First-principles data

r²SCAN + defect scattering theory predicts that Al vacancy in Re2Al in I4/mmm (remark: not checked against measurements; may not be converged with the cell's size) has a direction-averaged residual resistivity per atomic percent in the dilute limit of 14.6 μΩ cm per at.%, a specific residual resistivity along the a axis (dilute limit) of 11.5 μΩ cm per at.% and a Δρ0,c per at.% in the dilute limit of 20.8 μΩ cm per at.%.

r2SCAN meta-GGA gives an O atom (bonded to 3 Ga; 3.65 Å from the defect) at interstitial H (charge +1; as a hydroxyl; nearest metals Ga at 2.4 Å, Ga at 2.6 Å, In at 2.7 Å, In at 2.8 Å and In at 2.8 Å) in amorphous InGaZnO4 (remark: such values missed their lab check; a learned potential made the glass) a ¹⁷O NMR quadrupolar coupling parameter C_Q of 4.64 MHz and an electric field gradient asymmetry parameter of 0.28.

r²SCAN with HSE06 band edges gives the point defect F_Ge in zinc-blende GeSi a transition level ε(+/0) measured from the VBM of 0.19 eV, a transition level ε(+/0) measured down from the CBM of 0.91 eV, a transition level ε(0/−) measured from the VBM of 0.59 eV and a transition level ε(0/−) measured down from the CBM of 0.51 eV.

r2SCAN meta-GGA gives B_i diffusion in rock-salt TiN in Fm-3m (path: the lowest for long-range travel) (remark: not checked against measurements) a migration energy barrier of 1.07 eV.

RPBE//r²SCAN+rVV10 predicts that the reaction SiH4(g) + Cl* → H* + SiH3Cl(g) (exchange with a surface group; the two bonds swap partners) at a surface Si atom on Cl-covered Si(001)-2×1, with one P atom just under the site (cell cross-section 2.36 nm² parallel to the surface) (remark: not checked against measurements; includes a rearrangement after desorption) has an E_des (product) of -1.15 eV.

r²SCAN with semicore states predicts that an O atom (bonded to 3 In and 1 Zn at 2.01 to 2.35 Å) in amorphous In-Zn-O with In:Zn = 5:1 (melt-quench model no. 1, without defects) (remark: such values missed their lab check; a learned potential made the glass) has a ¹⁷O NMR quadrupolar coupling parameter C_Q of -1.82 MHz.

LAK + Boltzmann transport with a constant mean free path gives intermetallic YNiGa in Pnma (r2SCAN-optimized geometry with lattice parameters b < a < c) (remark: the same calculation in r2SCAN missed its lab check) an effective carrier density derived from the magnitude of the averaged Hall coefficient at 295 K of 2.00 ×10²² cm⁻³ and a μ_Hall/ℓ (T = 295 K, MFP ℓ in nm) of 1.96 cm2/V·s.

transition-state theory on rev-vdW-DF2//r²SCAN+rVV10 gives bis(ethylcyclopentadienyl)ruthenium adsorbed on a full inhibitor layer of diethyl disulfide (bound by Et2S2 → 2 C2H5S*; 2.5 per nm²), less one molecule per cell, on bare ruthenium(0001) (cell footprint 1.57 nm²) (remark: not checked against measurements; with estimated vibrations) an Ea(molecular desorption, 250 °C) in the Arrhenius rate law of 0.85 eV, a log10 of the molecular desorption rate constant in s⁻¹ at 150 °C of 8.1, a log10 of the molecular desorption rate constant in s⁻¹ at 250 °C of 10.0 and a log10 of the molecular desorption rate constant in s⁻¹ at 350 °C of 11.3.

HSE06 hybrid DFT predicts that interstitial C in β-Si3N4 in P63/m (in the lowest form on its migration path) (remark: not checked against measurements) has a relaxation volume at charge -2, Fermi level at the top of the valence band of 9.0 Å^3 and a charge-state -2 relaxation volume, Fermi level pinned to the conduction band edge of 4.6 Å^3.

HISS predicts that an As dangling bond (backed by one Al, one Ga and one In) near the interface of Al2O3 on As-terminated In0.5Ga0.5As(001) (1.0 Å into the In0.5Ga0.5As from interface 2, the lower As-terminated (001) face of In0.5Ga0.5As against Al2O3, total charge 0, reaction: As• + H2 → As-H + H) (remark: one path at one site in one model; the dangling bond's spin starts on another atom; the released atom ends up bonded, not free; not checked against measurements) has a forward barrier height of 0.97 eV, a backward barrier of 0.25 eV and an energy difference between final and initial states, E_f − Ei of 0.72 eV.

r²SCAN+rVV10 gives one H2 molecule in OSG network (SiCOH) of composition Si22C22O33H66 with as many CH3 groups as silicon atoms (at the limiting aperture of a single model cell, centered 1.32 Å from the closest atom of the undeformed glass, with a nearest contact of 2.02 Å from diffusant H to network H) (remark: the glass is a bond-switching model) a jump distance of 5.5 angstrom, a net displacement of the most displaced host atom in the barrier-crossing event of 1.6 angstrom, a migration energy Em for that individual jump from its shallower side, computed with coarser settings of 0.28 eV and a migration energy Em for that individual jump from its deeper side, computed with coarser settings of 0.35 eV.

r²SCAN+rVV10 gives butanethiol adsorbed on dried a-SiO2 with strained, exposed Si sites and 1.4 free OH/nm² (cell footprint 1.45 nm²) (remark: one patch of a glass that a learned potential made; the slab has a lower form) a dipole moment change per cell upon adsorption (positive end outward = positive) of 0.61 e Å, a ΔE_ZPE of adsorption of 0.07 eV and a molar entropy of adsorption (harmonic) at 250 °C and 1 bar of -192 J/(mol K).

rev-vdW-DF2 gives the reaction NH3* + Br* → NH2* + HBr* on Si-terminated ZrSi2(021) (axes c < a < b) (remark: this method missed its lab check) an activation barrier from reactants adsorbed at infinite separation of 1.34 eV.

HSE06 hybrid DFT gives near-interface oxygen vacancy in a-HfO2/a-Al2O3 (0.5 Å from interface 2 in a-Al2O3, coordinated by 2 Al and 1 Hf) (remark: one site in one model; a metastable level; the glass itself may hold the carrier; this method missed its lab check) a -1/-2 trap level above the valence band edge of amorphous Al2O3 of 4.66 eV and a depth of the (-1/-2) defect level below the conduction band edge of amorphous Al2O3 of 0.78 eV.

DFT (PBEsol) predicts that P at the Σ13 (431)[-111] symmetric tilt grain boundary in bcc Mo (one solute atom per 1.01 nm²) (remark: the same calculation in r2SCAN missed its lab check) has a segregation energy at the most stable site, relative to a substitutional site in bulk Mo (negative = favorable segregation) of -1.38 eV.

ωB97M-V/SMD//B3LYP-D4 gives F⁻-induced Ge–Si bond scission in the SiGe model cluster GeH(GeH3)2-SiH3 in water (extra explicit H2O: 3, etchant: 1 mol/L, pathway: direct, no adduct) (remark: this method missed its lab check; the change with temperature is unreliable; ωB97M-V's barriers for Ge and SiGe are far above those from measured etch rates) an overall free-energy barrier ΔG‡ (80 °C, largest climb from the reactants or any earlier minimum) of 184.3 kJ mol⁻¹ and a log10 of the Eyring rate constant per bond (s⁻¹) at 80 °C and 1 M etchant of -14.4.

r²SCAN+rVV10 gives a freestanding HfO2 membrane with (001) faces and 6 cation layers, derived from the monoclinic P21/c polymorph (HF uptake: 2 per 26 Å² per face) (remark: not checked against measurements; sensitive to the arrangement of H) a magnitude of the vacuum-level offset between the two faces of 0.58 eV and an IP − IP_bare (each from the bulk valence band edge and averaged over both faces) of -0.14 eV.

r2SCAN meta-GGA predicts that N-doped amorphous In-Zn-O (one N_O, In:Zn = 1:5) (on a fourfold-coordinated O site with Zn neighbors at 1.94, 1.94, 2.03 and 2.14 Å in the defect-free host) (remark: a learned potential made the glass; not checked against measurements, and a related check on crystals missed; a single hole may be bound too weakly; one site in one model; in a larger cell the conduction band may take its electrons) has an effective correlation energy U_eff of 0.46 eV.

r²SCAN+rVV10 predicts that a wurtzite-type Al0.67Sc0.33N(0001) capacitor with Ti-terminated TiN(111) electrodes at zero bias (8 cation planes thick, ordered alloy with zigzag chains of the rarer cation, rock-salt TiN strained to fit the film, abrupt single-domain model, with 1/3 N removed for each outermost cation at its top interface, polarized toward the top interface, planes counted from the interface that the polarization points away from) (remark: not checked against measurements; the electrode is strained by up to 5.6%) has an average Bader charge of the cations in cation plane 7 of 2.18 e and an average Bader charge of the cations in cation plane 8 of 1.05 e.

RPBE//rev-vdW-DF2 predicts that CH3COH* → CH3CO* + H* on Rh(111) has an Ea from the adsorbed reactant of 0.53 eV.

r²SCAN+rVV10 predicts that polar orthorhombic (Pca21) HfO2 with Ce on 12.5% of the cation sites, with the dopants filling adjacent cation planes in turn, normal to the polar phase's c axis (stress-free, Hf28Ce4O64 cell) (remark: not checked against measurements) has a ⟨ε∞⟩ of 5.02.

ωB97M-V/SMD//B3LYP-D4 with 12 explicit outer waters predicts that the doubly charged C2H2O2S anion in the aqueous phase (singlet; ligand, in any protonation state: thioglycolate) has an average total IAO charge on the outer-sphere water molecules of -0.71 e.

PBEsol ΔSCF on r²SCAN geometries predicts that an O atom (bonded to 2 Hf at 2.11 to 2.27 Å and 2 Zr at 2.19 to 2.23 Å; 2.6 Å from the defect's centre; 4.1 Å into the orthorhombic Hf0.5Zr0.5O2 from the electrode's outer plane that the polarization points away from) at interstitial H (2.2 Å into the orthorhombic Hf0.5Zr0.5O2 from the electrode's outer plane that the polarization points away from) in a stack of TiN(111)/o-Hf0.5Zr0.5O2/TiN(111) capacitor with 5.6 excess O atoms/nm² (remark: atoms' shifts narrowly missed their lab check; one small model of the interface; the oxide has a head-to-head domain wall) has an O 1s BE shift vs. the same atom without the defect of -0.15 eV, an initial-state component of the O 1s CLS vs. the same atom in the defect-free cell of -0.15 eV and a core-hole screening contribution to the O 1s shift with respect to the same atom in the absence of the defect of 0.00 eV.

r2SCAN meta-GGA predicts that an O atom (bonded to 2 In and 2 Ga; 3.50 Å from the defect) at interstitial H (charge -1; as a hydroxyl; nearest metals Ga at 2.5 Å, Ga at 2.5 Å, Ga at 2.5 Å, In at 2.5 Å and Ga at 3.1 Å) in amorphous In-Ga-O with In:Ga = 1:1 (remark: not checked against measurements; a learned potential made the glass; metals trap two of the electrons, and in HSE06 such forms are almost never as stable as charge +1; includes a lasting rearrangement of the glass; without the cell's charged background, about 0.2 eV higher per unit of positive charge; with the core hole its sign may differ) has an initial-state O 1s core-level binding energy shift relative to the O average in the defect-free film of -0.39 eV and an initial-state oxygen 1s core-electron binding energy minus that of the same atom without the defect of -0.12 eV.